We ran optB88-vdW+U on Zr_Sr in cubic strontium ferrate(IV) (25% Zr-doped) and found that its density of states within about 0.4 eV of the Fermi level is 0.160 states/eV per atom, its spin polarisation near the Fermi level is 94.69 %, its net spin moment of the cell is 18 μB and its largest spin moment on one atom is 4.014 μB. We ran DFT-PBEsol on a (001) film of Fe₄Zn₃ (roughly 10 Å in thickness, a {100} face of the cubic parent, outermost zinc substituted with silver) and found that its density of states within about 0.2 eV of the Fermi level is 0.848 states/eV per atom, its spin polarisation near the Fermi level is -37.08 % and its largest spin moment on one atom is 2.545 μB. When the (1 0 0) face of AsCu₂GaSe₄ (I4̄2m, tetragonal) (11.4 Å slab) is calculated with DFT-PBEsol, the calculated band gap is 0.0 eV. We ran DFT-r2SCAN on the (0 1 0) face of CGe₃Si (Cm, monoclinic) (3.7 Å slab) and found that its surface energy is 0.8 J/m². When HPbSeBr (C2/m) is calculated with DD-r2SCANH, the calculated widest gap near the Fermi level is 2.861 eV and the calculated gap between filled and empty levels is 2.861 eV. We ran DFT (LDA) on neutral V_Pt in Al₂PdPtZr₂ (P6̄m2, hexagonal) (36-atom supercell) and found that its density of states within about 0.4 eV of the Fermi level is 0.615 states/eV per atom. When the (1 0 0) face of NaPSe₃ (P1̄, triclinic) (11.8 Å slab) is calculated with DFT-HSE06, the calculated smallest direct gap is 2.381 eV. We ran DFT (LDA) on Ta_Zr in FeB-type zirconium monogermanide (1 of 16 replaced) (remark: doubtful: it includes the strain energy of another functional's geometry) and found that its substitution energy is 1.6 eV. When neutral V_Sn in GeMg₂N₄Sn (Pc, monoclinic) (32-atom supercell) is calculated with DFT-PBEsol (remark: doubtful), the largest spin moment on one atom is 0.542 μB. We ran HSE06+BSE on cubic potassium tantalum oxide and found that its binding energy of the lowest direct exciton is 0.442 eV and its refractive index at 589 nm with excitons is 2.339. When KTaO3 (Pm-3m) is measured, the refractive index is 2.24 (cubic, single crystal, at 623 nm). When the (001) surface of NbNiGe (I4/mmm) (6.4 Å film) is calculated with r2SCAN-L, the calculated band gap is 0.0 eV. When the (1 1 0) face of Ba₃LaMg₄ (P4/mmm, tetragonal) (11.7 Å slab) is calculated with DFT-PBEsol, the work function is 2.6 eV. When Fr3KCl4 (Cmmm) is calculated with DFT-r2SCAN, the bulk modulus is 15 GPa. We ran rVV10 on a sheet of BrClO₂Sc₂ (Pmm2, orthorhombic) (3-layer stack) and found that its mean electron mass is 1.20 electron masses. When Cu₂Ni₃Ru (P3m1, trigonal) is calculated with DFT-HSE06, the calculated band gap is 0.0 eV. We ran DFT-PBEsol on a (10-10) film of AuMg₃Pd₂Y₃ (thickness ≈ 13 Å, indices referred to the ordered cell) and found that its density of states within about 0.2 eV of the Fermi level is 0.882 states/eV per atom. We ran HISS on the (1 0 0) face of CuNb₆Ni (I4/mmm, tetragonal) (9.3 Å slab) (remark: doubtful: it includes the strain energy of another functional's geometry) and found that its surface energy is 2.4 J/m². When W_Zn (site 1 of 2) in 4H-zinc(II) sulfide (P6₃mc, hexagonal) (1 of 16 replaced) is calculated with r2SCAN+SOC, the substitution energy is 4.7 eV. When Hf₂Pd₉V (P4/mmm, tetragonal) is calculated with DFT-PBEsol, the density of states within about 0.4 eV of the Fermi level is 0.448 states/eV per atom, the spin polarisation near the Fermi level is 80.84 % and the largest spin moment on one atom is 1.559 μB. We ran DFT-r2SCAN on the (0 0 1) face of CsKO (C2/m, monoclinic) (6.8 Å slab) and found that its calculated smallest direct gap is 1.210 eV. We ran DFT-PBEsol on ruthenium monoboride (Immm, orthorhombic) and found that its density of states within about 0.2 eV of the Fermi level is 0.295 states/eV per atom and its mean Fermi velocity is 6.373 10⁵ m/s. When Sb_Cd in CdMg₂S₄Zn (I4̄2m, tetragonal) (1 of 5 replaced) is calculated with DFT-r2SCAN, the net spin moment of the cell is 1 μB and the largest spin moment on one atom is 0.317 μB. We ran DFT-PBEsol on S_C in AgCRuY₂ (P4/mmm, tetragonal) (1 of 6 replaced) and found that its density of states within about 0.4 eV of the Fermi level is 0.436 states/eV per atom. When a neutral C interstitial in LaScNi2Sn2 (C2/m) (24-atom cell) is calculated with DFT-r2SCAN, the largest shift of a host atom is 0.265 Å.